Calculated properties

monoclinic BaLi2Mo2O8 (space group C2/c); r²SCAN; formation energy: -2.49 eV/atom
hexagonal AlBaGaO4 (space group P63); r²SCAN; formation energy: -2.88 eV/atom
SiTe (space group P-3m1); r2SCAN+D4; formation energy: 0.34 eV/atom
Ca2Fe6AlTi6TaO24 (space group R-3); r2SCAN+U; formation energy: -2.77 eV/atom
orthorhombic AsBaBiCdCs2 (space group Pmc21); r2SCAN+rVV10; formation energy: -0.75 eV/atom
KCu4S3 (space group P4/mmm); r²SCAN; formation energy: -0.52 eV/atom
wurtzite GaN (space group P63mc); HSE; formation energy: -0.56 eV/atom [observed: formation enthalpy -37.7 kcal/mol (standard heat of formation extracted from N2 equilibrium pressure curve, equilibrium N2 pressure)]
Lu2SbSe (space group R-3m); r2SCAN+rVV10; formation energy: -1.52 eV/atom